Simulation summary

crystal & symmetry & case & theory & remark & shortest distance from Mg to the nearest Mg [Å] & shortest distance from Mg to the nearest Si [Å] & shortest distance from Mg to the nearest Ni [Å] & shortest distance from Si to the nearest Si [Å] & shortest distance from Si to the nearest Ni [Å] & shortest distance from Ni to the nearest Ni [Å] \\
\hline
nickel monosilicide (NiSi) & Pnma, No. 62 & randomly distributed Mg_Si substitutional defects, Si-site fraction 12%, overall site fraction 6.2/100 & GGA-PBEsol & a cell changed shape, which a film might not allow & 2.80 & 2.56 & 2.30 & 2.50 & 2.17 & 2.45 \\